First-principles data

GGA-PBEsol predicts that intermetallic Mg<sub>6</sub>Pd<sub>2</sub>Ga [P-3m1] has a bulk modulus of 63 GPa. MACE-MPA-0 (machine-learned potential) gives intermetallic V<sub>4</sub>Rh [C2/m] a bulk modulus of 207 GPa. GGA-PBEsol gives intermetallic RuNiCu [P4mm] a bulk modulus of 237 GPa. HSE06 gives intermetallic LaPd<sub>2</sub>Cd [R-3m] a bulk modulus of 74 GPa. GGA-PBEsol gives intermetallic Nb<sub>2</sub>Ta<sub>4</sub>Mo<sub>3</sub> [P-3m1] a bulk modulus of 225 GPa. MACE-MPA-0 (machine-learned potential) gives intermetallic MgCdZn [Imma] a bulk modulus of 49 GPa. HSE06+D3(BJ) gives CSe<sub>2</sub>TaW [P3m1] a bulk modulus of 99 GPa. HSE06 gives yttrium scandium indium nitride (YScIn<sub>2</sub>N<sub>4</sub>) [P4/mmm] a bulk modulus of 187 GPa. PET-OMat-S (machine-learned potential) predicts that BaCuGe<sub>2</sub>Si [I4mm] has a bulk modulus of 64 GPa. HSE06 predicts that CaMgSb [I4/mmm] has a bulk modulus of 46 GPa. GGA-PBEsol predicts that Cl<sub>6</sub>MgRbSb [P312] has a bulk modulus of 16 GPa. GGA-PBEsol gives HfVW [P4/nmm] a bulk modulus of 171 GPa.